Computed values

With DFT (r2SCAN), we obtain for ZrAgCu4 (F-43m, No. 216) an electronic density of states near the Fermi level (within about 0.2 eV) of 0.525 states/eV per atom.